AgZnTe2 (#122) (+1.5% strain applied along the [110] axis) was studied in PBEsol, where its DOS near EF (about ±0.2 eV) equals 0.625 states/eV per atom, its E_strain equals 0.438 meV per atom and its σ (uniaxial, tension positive) equals 0.419 GPa.